At the r2SCAN level, ZrNi$_3$Ga$_2$ (space group No. 194) shows an energy of formation of -0.5 eV/atom.
According to r2SCAN, Au$_4$Hg$_9$ (space group No. 217) has an energy of formation of 0.1 eV/atom.